Calculated properties

## F2 Ni1 Te1 [P2/c]
r2SCAN+rVV10 results
nearest neighbours (Ni–F): 2.01 Å
nearest neighbours (Te–Te): 2.83 Å